Calculated properties

AgTlS in Pnma, (010) slab, 4.3 Å thick film / HSE06 / VBM depth below vacuum: 4.72 eV
Cd2HgSe2Te in P3m1, (11-20) slab, 8.8 Å thick film / vdW-DF3-opt1 / VBM depth below vacuum: 5.51 eV
Na2LiCoH6 in P-3m1, (11-20) surface, 7.5 Å film / r2SCAN / VBM depth below vacuum: 4.54 eV
BaSrNCl in R3m, (11-20) surface, 11.8 Å film / optB88-vdW / VBM depth below vacuum: 2.75 eV
Cr3C2 in R-3c, (0001) slab, 6.8 Å thick film / HSE06 / VBM depth below vacuum: 6.35 eV
CsAsF4 in C2, (100) slab, 7.6 Å thick film / r2SCAN / VBM depth below vacuum: 7.11 eV
AsSeCl, neutral As_Se defect in a sheet, simulation box of 36 atoms / HSE06 (remark: doubtful) / VBM depth below vacuum: 5.95 eV
CsScS2 in P63/mmc, (11-20) slab, 3.8 Å thick film / PBEsol / VBM depth below vacuum: 5.03 eV
Cu2CdSiS2Se2 in Fmm2, (110) slab, 11.1 Å thick film / BEEF-vdW / VBM depth below vacuum: 5.75 eV
Pb4Cd2Se5Te in P-3m1, (10-10) slab, 11.0 Å thick film / r2SCAN / VBM depth below vacuum: 5.30 eV
Bi2O2S in Pnnm, (100) slab, 5.7 Å thick film / r2SCAN / VBM depth below vacuum: 5.41 eV
Ba2AuN in R3m, (11-20) slab, 7.9 Å thick film / HSE06 / VBM depth below vacuum: 2.98 eV
ordered Zr0.5Ti0.5I2 in Cm, two-dimensional crystal, 3 layers thick / r2SCAN+D3(BJ) (remark: doubtful) / VBM depth below vacuum: 4.12 eV
RaAgSF in P4/nmm, (100) surface, 8.6 Å film / r2SCAN / VBM depth below vacuum: 4.15 eV
MgPb2I6 in C2/m, sheet, 3 layers / r2SCAN+D3(BJ) / VBM depth below vacuum: 6.30 eV
CuHg2InSe4 in Cm, (010) slab, 8.4 Å thick film / HSE06 / VBM depth below vacuum: 5.69 eV